First-principles data

Calculations on a neutral vacancy on the tellurium sublattice (site 1 of 4) in monoclinic In8Te4Se3S [Pm] (32-atom cell) with r²SCAN+D3(BJ) yield an average outward displacement of the defect's nearest neighbors of -0.299 Å and a largest host-atom relaxation distance of 0.323 Å.
With DFT-PBEsol, we obtain for a neutral B vacancy (next to 6 Ir) in Pu2Ir3Rh3B4 [P6/mmm] (24-atom cell) an average outward displacement of the defect's nearest neighbors of -0.032 Å and a largest host-atom relaxation distance of 0.114 Å.